{"compound": "TaMo₃Se₈", "space_group": "P6̄m2", "system": "neutral Se_Mo (site 2 of 2), 36-atom simulation cell", "method": "PBE+D3(BJ)", "average outward relaxation of the first-neighbor shell around the defect [Å]": 0.147, "largest atomic shift in the host crystal [Å]": 0.203}
{"compound": "ordered Ga₀.₄Al₀.₆Sb₀.₈As₀.₂", "space_group": "Cm", "system": "neutral V_Sb (site 2 of 4), 30-atom simulation cell", "method": "DFT-PBE", "average outward relaxation of the first-neighbor shell around the defect [Å]": -0.352, "largest atomic shift in the host crystal [Å]": 0.380}
{"compound": "zinc-blende GaP", "space_group": "F4̄3m", "system": "neutral V_Ga, 32-atom simulation cell", "method": "DFT-PBEsol", "average outward relaxation of the first-neighbor shell around the defect [Å]": -0.152, "largest atomic shift in the host crystal [Å]": 0.152}
{"compound": "Th₂Cu", "space_group": "I4/mcm", "system": "neutral Cu_Th, 24-atom simulation cell", "method": "DFT-r2SCAN", "average outward relaxation of the first-neighbor shell around the defect [Å]": -0.060, "largest atomic shift in the host crystal [Å]": 0.200}
{"compound": "HfCl₄", "space_group": "P1̄", "system": "neutral V_Cl (1-fold site), 30-atom simulation cell", "method": "PBE+D3(BJ)", "average outward relaxation of the first-neighbor shell around the defect [Å]": 0.657, "largest atomic shift in the host crystal [Å]": 0.688}
{"compound": "ordered In₀.₈Ga₀.₂As₀.₄Sb₀.₆", "space_group": "Cm", "system": "neutral In_As (site 2 of 2), 30-atom simulation cell", "method": "DFT-r2SCAN", "average outward relaxation of the first-neighbor shell around the defect [Å]": 0.085, "largest atomic shift in the host crystal [Å]": 0.110}
{"compound": "HfZrTi2O8", "space_group": "Pm", "system": "neutral O vacancy (site 1 of 8), 24-atom cell", "method": "DFT-PBE", "average outward relaxation of the first-neighbor shell around the defect [Å]": -0.023, "largest atomic shift in the host crystal [Å]": 0.162}
{"compound": "CaMgSi", "space_group": "Pnma", "system": "neutral Mg_Si, 24-atom simulation cell", "method": "DFT-PBEsol", "average outward relaxation of the first-neighbor shell around the defect [Å]": 0.102, "largest atomic shift in the host crystal [Å]": 0.122}
{"compound": "CsCl-type BeCo", "system": "neutral V_Co, 32-atom simulation cell", "method": "DFT-PBE", "average outward relaxation of the first-neighbor shell around the defect [Å]": -0.033, "largest atomic shift in the host crystal [Å]": 0.037}
{"compound": "tau-Co₂₃B₆", "system": "neutral V_B, 29-atom simulation cell", "method": "DFT-PBE", "average outward relaxation of the first-neighbor shell around the defect [Å]": -0.045, "largest atomic shift in the host crystal [Å]": 0.057}
{"compound": "ordered Ge₁.₅Si₁.₅N₄", "space_group": "R3̄m", "system": "neutral V_Ge (4-fold site), 28-atom simulation cell", "method": "DFT-PBEsol", "average outward relaxation of the first-neighbor shell around the defect [Å]": 0.162, "largest atomic shift in the host crystal [Å]": 0.180}
{"compound": "PdAu", "space_group": "R3̄m", "system": "neutral V_Au, +0.75% biaxial strain in the (0001) plane (cubic {111}), 32-atom supercell", "method": "DFT-PBEsol", "average outward relaxation of the first-neighbor shell around the defect [Å]": -0.050, "largest atomic shift in the host crystal [Å]": 0.069}
{"compound": "SnSb₂Te₄", "space_group": "R3̄m", "system": "neutral Te_Sb, 28-atom simulation cell", "method": "r2SCAN+rVV10", "average outward relaxation of the first-neighbor shell around the defect [Å]": 0.038, "largest atomic shift in the host crystal [Å]": 0.068}
{"compound": "ordered Sc₀.₂₅In₀.₂₅Ga₀.₂₅Al₀.₂₅N", "space_group": "P2/m", "system": "neutral Sc_In, 32-atom simulation cell", "method": "DFT-PBEsol", "average outward relaxation of the first-neighbor shell around the defect [Å]": -0.040, "largest atomic shift in the host crystal [Å]": 0.066}
{"compound": "GeSi₂C₃", "space_group": "P3m1", "system": "neutral V_C (next to 1 Ge and 3 Si), 24-atom simulation cell", "method": "DFT-PBE", "average outward relaxation of the first-neighbor shell around the defect [Å]": 0.049, "largest atomic shift in the host crystal [Å]": 0.154}
{"compound": "YSc₂N₃", "space_group": "Pmmm", "system": "neutral V_N (site 1 of 4), 24-atom simulation cell", "method": "DFT-PBEsol", "average outward relaxation of the first-neighbor shell around the defect [Å]": 0.080, "largest atomic shift in the host crystal [Å]": 0.127}
{"compound": "ordered Sn₀.₅Ge₁.₅SiN₄", "space_group": "Pm", "system": "neutral V_N (site 8 of 8), 28-atom simulation cell", "method": "DFT-PBE", "average outward relaxation of the first-neighbor shell around the defect [Å]": -0.042, "largest atomic shift in the host crystal [Å]": 0.180}
{"compound": "Ge9Sn", "space_group": "R3m", "system": "neutral Ge vacancy (site 4 of 9), 30-atom cell", "method": "DFT-PBEsol", "average outward relaxation of the first-neighbor shell around the defect [Å]": -0.400, "largest atomic shift in the host crystal [Å]": 0.714}
{"compound": "Zr2Ge2SeS", "space_group": "P4mm", "system": "neutral Ge-on-Zr antisite (next to 4 Ge, 4 S and 1 Se), 24-atom cell", "method": "DFT (LDA)", "average outward relaxation of the first-neighbor shell around the defect [Å]": 0.042, "largest atomic shift in the host crystal [Å]": 0.073}
{"compound": "ordered W₀.₇₅Mo₀.₂₅S₂", "space_group": "Pmm2", "system": "neutral V_S (site 3 of 4), 24-atom simulation cell", "method": "PBE+D3(BJ)", "average outward relaxation of the first-neighbor shell around the defect [Å]": -0.037, "largest atomic shift in the host crystal [Å]": 0.047}
{"compound": "InAlO₃", "space_group": "R32", "system": "neutral V_Al, 40-atom simulation cell", "method": "DFT-PBE", "average outward relaxation of the first-neighbor shell around the defect [Å]": 0.244, "largest atomic shift in the host crystal [Å]": 0.287}
{"compound": "MoN", "space_group": "P6₃/mmc", "system": "neutral V_N, 32-atom simulation cell", "method": "DFT-r2SCAN", "average outward relaxation of the first-neighbor shell around the defect [Å]": -0.013, "largest atomic shift in the host crystal [Å]": 0.059}
{"compound": "Ga2AlSb3", "space_group": "P3m1", "system": "neutral Sb vacancy (next to 3 Al and 1 Ga), 24-atom cell", "method": "DFT-r2SCAN", "average outward relaxation of the first-neighbor shell around the defect [Å]": -0.157, "largest atomic shift in the host crystal [Å]": 0.751}
{"compound": "ilmenite-type ZnTiO₃", "space_group": "R3̄", "system": "neutral V_Zn, 40-atom simulation cell", "method": "DFT-r2SCAN", "average outward relaxation of the first-neighbor shell around the defect [Å]": 0.117, "largest atomic shift in the host crystal [Å]": 0.166}
{"compound": "ordered Hf₀.₅Zr₀.₅TaSi₂", "space_group": "Pmm2", "system": "neutral V_Hf, 32-atom simulation cell", "method": "DFT-r2SCAN", "average outward relaxation of the first-neighbor shell around the defect [Å]": -0.065, "largest atomic shift in the host crystal [Å]": 0.249}
{"compound": "In3GaSe3S", "space_group": "P3m1", "system": "neutral Ga-on-S antisite, 32-atom cell", "method": "PBE+D3(BJ)", "average outward relaxation of the first-neighbor shell around the defect [Å]": 0.056, "largest atomic shift in the host crystal [Å]": 0.134}
{"compound": "TaZrCu", "space_group": "I4mm", "system": "neutral Zr_Cu, 27-atom simulation cell", "method": "DFT-PBEsol", "average outward relaxation of the first-neighbor shell around the defect [Å]": 0.072, "largest atomic shift in the host crystal [Å]": 0.242}
{"compound": "MgCdZnTe₃", "space_group": "P3m1", "system": "neutral V_Cd, 24-atom simulation cell", "method": "DFT-PBE", "average outward relaxation of the first-neighbor shell around the defect [Å]": -0.220, "largest atomic shift in the host crystal [Å]": 0.247}
{"compound": "TiMo₃Al₂C₂", "space_group": "P3m1", "system": "neutral V_Ti, 32-atom simulation cell", "method": "DFT-PBEsol", "average outward relaxation of the first-neighbor shell around the defect [Å]": -0.025, "largest atomic shift in the host crystal [Å]": 0.106}
{"compound": "AlIn₅P₂As₃Sb", "space_group": "P1", "system": "neutral V_P (next to 1 Al and 3 In), 36-atom simulation cell", "method": "DFT-r2SCAN", "average outward relaxation of the first-neighbor shell around the defect [Å]": -0.130, "largest atomic shift in the host crystal [Å]": 0.489}
{"compound": "Nb2W2SSe7", "space_group": "P3m1", "system": "neutral Nb vacancy (site 1 of 2), 48-atom cell", "method": "PBE+D3(BJ)", "average outward relaxation of the first-neighbor shell around the defect [Å]": 0.000, "largest atomic shift in the host crystal [Å]": 0.062}
{"compound": "Ta5NbC3", "space_group": "P1", "system": "neutral Nb-on-C antisite (next to 1 Nb and 5 Ta), 36-atom cell", "method": "DFT-r2SCAN", "average outward relaxation of the first-neighbor shell around the defect [Å]": 0.290, "largest atomic shift in the host crystal [Å]": 0.661}